Simulation summary

indium iridium oxide In2Ir2O7 (Fd-3m, #227) / PBEsol+SOC / DOS within ~0.4 eV of EF: 0.512 states/eV per atom
niobium vanadium oxide NbVO5 (P21/m, #11), (010) surface, 7.4 Å film / r2SCAN+D3(BJ) / electron affinity: 5.0 eV